Calculated properties

At the LAK level, an O vacancy in a stack of monoclinic HfO2(010) between TiN(001) electrodes with 3.7 more O per nm² (4.7 Å from the electrode's outer plane at interface 2, in the monoclinic HfO2, at a site bonded to 3 Hf, 9.4×10¹³ per cm²) (remark: one site in one model; only metastable here; includes a wider rearrangement of the stack; not checked against measurements) shows a formation energy at the metal gate Fermi level, chemical potential from O₂ molecules of 6.30 eV, a gettering energy of this site's O into the electrode on an inner N site, the N moving towards the interface or into it (negative if exothermic) of 7.57 eV, an energy change on transferring O from this site to a pre-existing N vacancy in the gate metal (negative if favorable) of 2.12 eV and a segregation energy of this site's O to the nearer interface (negative = segregation favored) of 4.03 eV.